Calculations on a WSe2/TiNBr van der Waals heterostructure with HSE06 with r2SCAN's spin-orbit shift (remark: unreliable, as it has next to no gap) yield a theoretical lower sheet's gap of 1.597 eV and a theoretical upper sheet's gap of 1.720 eV.